DFT results

## α-Fe2O3 (R-3c), at 600 K
r2SCAN+U results
κ_L along a: 6.5 W/(m K)
phonon thermal conductivity along b: 6.5 W/(m K)
lattice thermal conductivity along the c axis: 6.9 W/(m K)

## Ba2Cu2HfS5 (C2/m), at 300 K
r2SCAN meta-GGA results
κ_ph: 2.0 W/(m K)
monoisotopic lattice thermal conductivity: 2.0 W/(m K)
lattice thermal conductivity κ_L for 100 nm grains: 1.6 W/(m K)
lattice contribution to the thermal diffusivity: 1.2 mm²/s
isochoric heat capacity Cv: 1.74 MJ/(m³ K)
heat-capacity-weighted anharmonic phonon linewidth as a percentage of frequency: 4.3

## tau-MnAl (P4/mmm, No. 123), at 600 K
r2SCAN meta-GGA results
remark: metallic, and in good metals electrons carry most of the heat; by PBEsol, their part is 52 W/(m K) at 300 K; the lattice part leaves out scattering by electrons, so may be too high
κ_L along a: 12 W/(m K)
phonon thermal conductivity along b: 12 W/(m K)
lattice thermal conductivity along the c axis: 12 W/(m K)

## SrGeN₂ (C2/c, No. 15), at 300 K
r2SCAN meta-GGA results
κ_ph: 3.4 W/(m K)
monoisotopic lattice thermal conductivity: 3.5 W/(m K)
lattice thermal conductivity κ_L for 100 nm grains: 2.7 W/(m K)
lattice contribution to the thermal diffusivity: 1.5 mm²/s
isochoric heat capacity Cv: 2.24 MJ/(m³ K)
heat-capacity-weighted anharmonic phonon linewidth as a percentage of frequency: 1.9